Calculated properties

[r²SCAN] TiV3 (P4/nmm), (001)-oriented surface, t_film = 12.5 Å: work function φ = 3.4 eV
[BEEF-vdW] ordered InP0.75As0.25 (P-4m2), neutral vacancy on the In sublattice (V_In) (next to 4 P), 32-atom supercell (remark: doubtful): total spin moment per cell = 0.167 μ_B, largest atomic spin magnetic moment = 0.015 μ_B
[PBEsol] La5Rh2Au (Fmmm): density of electronic states g(E) within roughly 0.4 eV on either side of the Fermi level = 1.088 states/eV per atom
[LDA] ZnAl2GeN4 (I-42m): theoretical largest energy gap near the Fermi level = 2.928 eV, theoretical HOMO-LUMO gap = 2.928 eV
[r²SCAN+SOC] BaAu4Bi (F-43m), Ga replacing Au (Ga_Au), 1-in-16 replacement: density of electronic states g(E) within roughly 0.4 eV on either side of the Fermi level = 0.301 states/eV per atom
[PBEsol] H4CoO2Br2 (C2/m), neutral interstitial Cu atom (Cu_i), 27-atom cell, μ_i = μ_i(pure element): E_f = 1.3 eV
[r²SCAN+D3(BJ)-ATM] alpha-P3N5 (C2/c), O replacing N (O_N) (site 2 of 3), 1-in-20 replacement: total spin moment per cell = 1 μ_B, largest atomic spin magnetic moment = 0.166 μ_B
[MS1] ScIn2AlGaN5 (Cm): average electron effective mass = 0.23 m0
[LDA] Sc5AsTe5 (C2/m), neutral vacancy on the Sc sublattice (V_Sc) (site 3 of 3), 33-atom supercell: density of electronic states g(E) within roughly 0.4 eV on either side of the Fermi level = 0.327 states/eV per atom
[r²SCAN+rVV10] IrCo2Ni (P4/mmm), Rh replacing Co (Rh_Co), 1-in-16 replacement (remark: doubtful: it includes the strain energy of another functional's geometry): substitutional energy = 0.3 eV
[r²SCAN+D3(BJ)-ATM] Hf2GaN (R3m), (11-20) surface, 6.3 Å film: work function φ = 3.4 eV
[LDA] TiW2 (I4/mmm) (remark: doubtful: it includes the strain energy of another functional's geometry): E_form = -0.1 eV per atom
[PBEsol] TiRhCoSn (F-43m), In replacing Sn (In_Sn), 1-in-8 replacement (remark: not the ground state): density of electronic states g(E) within roughly 0.4 eV on either side of the Fermi level = 0.706 states/eV per atom, spin polarisation near the Fermi level = -7.69 %, total spin moment per cell = 13.9 μ_B, largest atomic spin magnetic moment = 1.265 μ_B
[WC] Cu2Al5 (I4/mmm), (101)-oriented surface, t_film = 8.3 Å: work function φ = 3.9 eV
[PBEsol] K2Pb2Ge2O7 (P-3), (10-10)-oriented surface, t_film = 15.0 Å: conduction band minimum below the vacuum level = 2.3 eV
[PBEsol] Ti10SiGe (C2/m): E_form = -0.3 eV per atom